Calculated properties

* trigonal AgInSn(11-20) slab [P3m1], t_film = 8.4 Å: DFT-LDA E_vac − E_F 4.2 eV
* Ni2GeSi, (100)-oriented film, thickness ≈ 9 Å: PBE+rVV10L E_vac − E_F 4.7 eV
* tetragonal Ti2ZrCN2(110) slab [I4mm], t_film = 4.4 Å: r2SCAN meta-GGA E_vac − E_F 2.6 eV
* Cs2WCl6, (110) film, about 7 Å thick, with Br for the outermost Cl: rev-vdW-DF2 E_vac − E_F 4.4 eV